Simulation summary

Within r2SCAN + spin-orbit coupling + Boltzmann transport with a constant relaxation time, B2 CaPd (r2SCAN structure) (remark: the same calculation in r2SCAN missed its lab check on Hall coefficients for a constant mean free path) is found to have an ordinary weak-field Hall coefficient at 295 K (negative if electron-like) of -4.01 ×10⁻¹⁰ m³/C.

the first transition state in the aqueous cleavage of the Si-Si bond of SiH(SiH3)(OH)-SiH3 (a cluster model of silicon) by HF (3 further explicit waters, etchant at 1 mol/L, associative path; at this point: Si-F forms and 2 H transfers) was studied in B3LYP-D4/C-PCM, where its Si-Si distance (bond to the leaving group) equals 2.345 Å, its magnitude of the imaginary frequency equals 453 cm-1, its Si-F distance (forming bond) equals 2.070 Å and its angle between the forming bond and the bond to the leaving group equals 83 degrees.